PBEsol run on HfO2 (polar orthorhombic, Pca2_1) co-doped with La on 6.25% and Gd on 6.25% of cation sites, with charge-compensating vacancies on 3.12% of the O sublattice, 0 GPa, one Hf28La2Gd2O62 quasirandom supercell, spatially uniform +P to −P switching, tetragonal pathway (remark: the same calculation in r2SCAN+rVV10 missed its lab check; includes an atom's hop to another site; real films switch at far lower fields) finished: forward intrinsic coercive field (maximum-slope estimate from the switching path) = 8.9 MV/cm, Ec,int from the path's maximum slope, backward direction = 8.2 MV/cm
LDA run on wurtzite AlN doped with 16.7% Y on the cation sites, (0001) layer under equibiaxial strain of +2%, one Al40Y8N48 special quasi-random cell, domain-wall-free polarity inversion through the h-BN-like layered structure (remark: the same calculation in r2SCAN+rVV10 missed its lab check; real films switch at far lower fields) finished: forward intrinsic coercive field (maximum-slope estimate from the switching path) = 23.2 MV/cm, Ec,int from the path's maximum slope, backward direction = 23.3 MV/cm